Formula  Space group  Case  Method  Remark  Result
the aqueous cleavage of the Si-H bond of Si(OH)-H on an edge of a ten-atom cage cut from silicon and capped with H, as on a (100) face (a cluster model of silicon) by HF  -  3 further explicit waters, etchant at 1 mol/L, associative path  LC-ωPBE-D3(BJ)/SMD//B3LYP-D4  this method missed its lab check  Gibbs energy barrier at 25 °C (largest rise from the reactants or any minimum reached first) 68.4 kJ/mol; log10 of the Eyring rate per bond in s⁻¹ (25 °C, 1 mol/L of etchant) 0.8
gaseous triphenylbismuth (BiPh3)  -  Bi atom (bonded to 3 C), in the isolated-molecule limit  HSE06 ΔSCF on r2SCAN+rVV10 geometries  its lab check passed, but lacked some of these elements  core-level Bi 4f7/2 binding-energy shift (relative to Bi bonded to 3 C in gaseous BiMe3) -0.20 eV
cubic indium oxide  -  point defect Cu_In, charge -1, spin 1/2, on the In site with 6 O at a mean 2.19 Å, about C2 symmetry, nucleus: Cu with 4 O at 1.99 to 2.17 Å, part of the defect and with the most spin  DFT-HSE06  transition-metal guests' couplings missed their lab check; the orbital term is left out, and may be large  axial ⁶³Cu hyperfine coupling b (A∥ = a + 2b) -292 MHz
Cu_2/ML-MoSe2 (ML = monolayer)  -  most stable flat-lying geometry  r2SCAN+rVV10  -  shortest Cu-Cu distance within the cluster 2.30 Å; shortest distance to a surface Se atom 2.38 Å; net Bader charge on the cluster 0.36 e; net Hirshfeld spin moment on the cluster 0.0 μB; adhesion energy against the free cluster frozen in this shape (positive if bound) 1.68 eV
Σ51(551) symmetric tilt grain boundary with a [1-10] rotation axis in fcc Cu  -  -  RPBE  not checked against measurements  work of separation 1.99 J/m²
P in place of one Nb atom 1.2 Å below the Si-terminated NbSi2(10-12) surface  -  P relaxes off the site  r2SCAN+rVV10 on rescaled rev-vdW-DF2 geometries  the same calculation in rev-vdW-DF2 missed its lab check on pure metals  substitution energy (P taken from gaseous PH3 minus 3/2 H2, Nb returned to solid Nb) 2.02 eV
(2×1)-reconstructed Ge(100) surface with each dimer capped by one OH and one H and all OH on the same side of the row  -  band of the Ge-O stretch of OH bonded to Ge (2 modes per cell) at the reacting site after the step O-H* + SiMe3(NMe2) → O-SiMe3* + HNMe2, cell area 1.3 nm²  r2SCAN+rVV10  the product may have lower forms  mean length of the stretching bonds 1.801 Å; Cartesian force constant between the bond's two atoms (along the bond) 19.0 eV/Å²
a-GaZnO (Ga:Zn = 5:1)  -  Ga atom (bonded to 5 O; 3.08 Å from the defect) at interstitial H (charge -1; as a hydroxyl; nearest metals Ga at 2.3 Å, Zn at 2.8 Å, Ga at 3.0 Å, Ga at 3.1 Å and Ga at 3.1 Å)  LAK on r2SCAN geometries  such values missed their lab check; a learned potential made the glass; metals trap two of the electrons, and in HSE06 such forms are almost never as stable as charge +1  quadrupole coupling C_Q of ⁷¹Ga 20.5 MHz
AlMe3 adsorbed on bare TiN(111), ending in Ti  -  molecular adsorption, coverage 1.08 nm⁻²  vdW-DF2  the same calculation in r2SCAN+rVV10 missed its lab check; the program warned about an electronic state; may include a change of the slab's magnetic state; at best metastable, as a reacted form is lower in r2SCAN+rVV10  adsorption energy (against half a free Al2Me6 molecule) -1.21 eV
β-Si3N4(0001) with 6.0 NH2/nm² and 6.0 NH/nm²  -  band of the O-C stretch of CH3 bonded to O (one mode per cell) at the reacting site after the step N-H* + Hf(MeCp)2Me(OMe) → N-Hf(MeCp)2(OMe)* + CH4, cell area 1.5 nm²  r2SCAN+rVV10  such values missed their lab check in r2SCAN+rVV10; the product may have lower forms  harmonic wavenumber 1141 cm-1; harmonic wavenumber with D in place of H 1154 cm-1
W(110)/Al(111) bcc/fcc interface  -  layers listed bottom to top, 14:15 commensurate supercell, up to 1.6% strain, close-packed directions misaligned by 11° between successive crystals  r2SCAN + Landauer transport  this method missed its lab check; an idealized interface  specific resistance 2.13 fΩ m²; mean electron reflection probability (incident from the lower W) 59.0 %; mean electron reflection probability (incident from the upper Al) 77.6 %; Landauer conductance per area 0.3205 ×10¹⁵ S/m²
unsupported 6-cation-layer (101) slab cleaved from ferroelectric o-HfO2 (Pca21)  -  P ∥ c, F⁻(ads) on the P+ face and substitutional F_O on the P− face, 1 of each per 36 Å² cell  one-shot HSE06 on r2SCAN+rVV10 orbitals and geometries  this method missed its lab check; the k-mesh can miss a band edge  ionisation energy (from the bulk band edge, polarization's positive face) 8.08 eV; ionisation energy (from the bulk band edge, polarization's negative face) 8.49 eV
the reaction MoOCl4(g) + 5 SiH3Cl(g) → MoSi2(s) + 2 SiCl2(g) + SiO(g) + 5 H2(g) + 5 HCl(g)  -  -  rev-vdW-DF2  this method missed its lab check, putting depositions too far uphill  electronic reaction energy 3.67 eV; reaction free energy with each gas at 1 bar (200 °C) -0.78 eV; reaction free energy with each gas at 1 bar (300 °C) -1.63 eV; reaction free energy with each gas at 1 bar (400 °C) -2.48 eV
gaseous MeOH  -  name: methanol  binary-encounter-Bethe (BEB) theory on Hartree-Fock orbitals with an ωB97M-V threshold  not checked against measurements  total electron-impact ionization cross section at 100 eV 4.77 Å²; total electron-impact ionization cross section at 200 eV 3.97 Å²; total electron-impact ionization cross section at 500 eV 2.41 Å²; total electron-impact ionization cross section at 1000 eV 1.48 Å²
InGaZnO4  P2/m  Ag on Ga's site, with its cations ordered, net spin 0 μB at charge 0 and 1 μB at charge -1  DD-r2SCAN  such values missed their lab check  emission width at 0 K (electron capture at charge 0) 0.55 eV; emission width at 0 K (hole capture at charge -1) 0.48 eV
amorphous In-Ga-Zn oxide (In:Ga:Zn = 1:3:6)  -  11 O atoms (those within 4 Å of the defect) at interstitial H (charge -1; as H on metal; nearest metals Zn at 1.7 Å, In at 1.9 Å, Zn at 2.8 Å, Zn at 2.9 Å and Zn at 3.2 Å)  DFT-r2SCAN  not checked against measurements; a learned potential made the glass; usually not the lowest form at this charge; without the cell's charged background, about 0.2 eV higher per unit of positive charge  mean initial-state O 1s binding-energy shift (relative to the same atoms without the defect) -0.22 eV